DFT results

[HSE06 on r²SCAN geometries] a-InGaZnO4, O atom (bonded to 1 Ga and 2 Zn; 2.68 Å from the defect) at an O vacancy holding two H (charge 0; as two H on metals; the missing O was bonded to 1 Ga and 2 Zn; nearest metals Zn at 1.5 Å, Zn at 2.7 Å, Zn at 2.8 Å, Zn at 3.5 Å and Ga at 3.5 Å) (remark: such values missed their lab check; a learned potential made the glass; the structure isn't a minimum in HSE06; includes a lasting rearrangement of the glass): quadrupole coupling C_Q of ¹⁷O = -4.26 MHz